r²SCAN+rVV10 gives B33 HfNi [Cmcm] (partner: GaN(10-10), face: (0 0 1)) an adhesion energy per unit area on GaN(10−10) at the r²SCAN+rVV10 level of 3.68 J m-2, a r2SCAN+rVV10 wetting ratio with GaN(10−10) of 0.73 and an interfacial energy with GaN(10−10) (r2SCAN+rVV10) of 0.91 J m-2. r²SCAN+rVV10 predicts that CaF$_{2}$ (111) [Fm-3m] deposited on SnO$_{2}$ (100) [P4$_{2}$/mnm] has a W$_{sep}$ of 1.15 J m-2, a d$_{min}$ (film–substrate) of 2.05 angstrom and an interface dipole potential step ΔV of -1.22 eV. r²SCAN+rVV10 with HSE06 band edges gives RbI (110) [Fm-3m] contacted by Au (110) [Fm-3m], coincidence cell 4 (remark: this method failed a lab check: a barrier's change between two metals on one substrate) a Schottky barrier height for electrons of 2.06 eV and a Schottky barrier height for holes of 2.54 eV. r²SCAN+rVV10 with HSE06 band edges gives the SrTiO$_{3}$ (110) [Pm-3m]/BeTe (110) [F-43m] heterojunction a valence band offset E$_{v}$(SrTiO$_{3}$) − E$_{v}$(BeTe) of -3.32 eV and a conduction band offset E$_{c}$(SrTiO$_{3}$) − E$_{c}$(BeTe) of -2.37 eV. r²SCAN+rVV10 gives bilayer MoCu2Se4 (remark: this method failed a lab check: work of separation) a work of separation W$_{sep}$ of 0.320 J m-2. r²SCAN+rVV10 gives InP (110) [F-43m] deposited on Ca$_{2}$SnO$_{4}$ (010) [Pbam] a W$_{sep}$ of 1.55 J m-2, a d$_{min}$ (film–substrate) of 2.14 angstrom and an interface dipole potential step ΔV of -0.183 eV. r²SCAN gives YNi$_{2}$Si$_{2}$ [No. 129] a heat of formation of -0.87 eV/atom. r²SCAN+rVV10 gives ScS (100) [Fm-3m] deposited on Y$_{3}$GaO$_{6}$ (110) [Cmc2$_{1}$] (remark: this method failed a lab check: work of separation) a W$_{sep}$ of 1.02 J m-2.